At the HSE06 (relaxed in HSE06) level, low-density amorphous InGaZnO₄ (mass density 4.75 g/cm³) containing an H_i defect (168-atom sample no. 3) (remark: a learned potential made the glass; the activation energy is too high, to judge by measurements) shows a minimax barrier for long-range diffusion starting at the lowest-energy site, charge state +1 of 1.70 eV.
According to DD-PBE0, oxygen vacancy (V_O) in amorphous indium zinc oxide with In:Zn = 2:1 (mean over samples) (remark: a learned potential made the glass; not checked against measurements) has a minimax barrier for long-range diffusion starting at the lowest-energy site, charge state +2 of 1.15 eV.
At the DFT-r2SCAN level, hydrogen interstitial defect in amorphous In-Ga-Zn oxide of metal composition In:Ga:Zn = 1:3:6 (154-atom sample no. 2) (remark: a learned potential made the glass; the activation energy is too high, to judge by measurements) shows a minimax barrier for long-range diffusion starting at the lowest-energy site, charge state +1 of 1.25 eV.
According to HSE06 (relaxed in HSE06), hydrogen interstitial defect in amorphous In-Ga-Zn oxide of metal composition In:Ga:Zn = 3:1:2 (mean over samples) (remark: a learned potential made the glass; the activation energy is too high, to judge by measurements) has a minimax barrier for long-range diffusion starting at the lowest-energy site, charge state +1 of 1.30 eV.
At the HISS level, V_O in a-In-Ga-Zn-O (In:Ga:Zn = 1:4:1) (174-atom sample no. 6) (remark: a learned potential made the glass; not checked against measurements; the highest saddle's energy is only estimated) shows a minimax barrier for long-range diffusion starting at the lowest-energy site, charge state +2 of 2.16 eV.
According to HISS, oxygen vacancy (V_O) in amorphous indium zinc oxide with In:Zn = 1:2 (156-atom sample no. 1) (remark: a learned potential made the glass; not checked against measurements) has a minimax barrier for long-range diffusion starting at the lowest-energy site, charge state +2 of 1.27 eV.
At the HISS level, oxygen vacancy (V_O) in amorphous indium gallium oxide with In:Ga = 1:1 (180-atom sample no. 8) (remark: a learned potential made the glass; not checked against measurements) shows a minimax barrier for long-range diffusion starting at the lowest-energy site, charge state +2 of 1.75 eV.
At the DFT-r2SCAN level, an O vacancy in amorphous In-Ga-Zn oxide (In:Ga:Zn = 10:1:1) (177-atom sample no. 4) (remark: a learned potential made the glass; not checked against measurements; a lower path may be missing) shows a minimax barrier for long-range diffusion starting at the lowest-energy site, charge state +2 of 1.26 eV.
At the DFT-r2SCAN level, oxygen vacancy (V_O) in amorphous indium gallium oxide with In:Ga = 1:2 (180-atom sample no. 7) (remark: a learned potential made the glass; not checked against measurements) shows a minimax barrier for long-range diffusion starting at the lowest-energy site, charge state +2 of 1.87 eV.
According to DFT-r2SCAN, oxygen vacancy (V_O) in amorphous gallium zinc oxide with Ga:Zn = 5:1 (174-atom sample no. 2) (remark: a learned potential made the glass; not checked against measurements) has a minimax barrier for long-range diffusion starting at the lowest-energy site, charge state +2 of 1.62 eV.
At the HISS level, oxygen vacancy (V_O) in amorphous indium gallium oxide with In:Ga = 2:1 (180-atom sample no. 4) (remark: a learned potential made the glass; not checked against measurements; the highest saddle's energy is only estimated) shows a minimax barrier for long-range diffusion starting at the lowest-energy site, charge state +2 of 1.77 eV.
At the DFT-r2SCAN level, hydrogen interstitial defect in amorphous In-Ga-Zn oxide of metal composition In:Ga:Zn = 2:1:2 (161-atom sample no. 5) (remark: a learned potential made the glass; the activation energy is too high, to judge by measurements) shows a minimax barrier for long-range diffusion starting at the lowest-energy site, charge state +1 of 1.50 eV.
At the DFT-HSE06 level, hydrogen interstitial defect in amorphous In-Ga-Zn oxide of metal composition In:Ga:Zn = 5:1:6 (162-atom sample no. 5) (remark: a learned potential made the glass; the activation energy is too high, to judge by measurements) shows a minimax barrier for long-range diffusion starting at the lowest-energy site, charge state +1 of 1.08 eV.
At the DFT-HSE06 level, oxygen vacancy (V_O) in amorphous gallium zinc oxide with Ga:Zn = 2:1 (168-atom sample no. 3) (remark: a learned potential made the glass; not checked against measurements) shows a minimax barrier for long-range diffusion starting at the lowest-energy site, charge state +2 of 1.82 eV.
At the HSE06 (relaxed in HSE06) level, an O vacancy in amorphous In-Ga oxide (In:Ga = 3:1) (180-atom sample no. 6) (remark: a learned potential made the glass; not checked against measurements; corrected for the glass's own relaxation) shows a minimax barrier for long-range diffusion starting at the lowest-energy site, charge state +2 of 1.29 eV.
According to HISS, V_O in a-In-Ga-Zn-O (In:Ga:Zn = 3:1:1) (168-atom sample no. 1) (remark: a learned potential made the glass; not checked against measurements) has a minimax barrier for long-range diffusion starting at the lowest-energy site, charge state +2 of 1.72 eV.